Simulation summary

* monoclinic Ta2NiSe7 (tantalum nickel selenide) (C2/m, monoclinic): r²SCAN+rVV10 product of resistivity and electron mean free path along the least favourable axis 287 ×10⁻¹⁶ Ω m²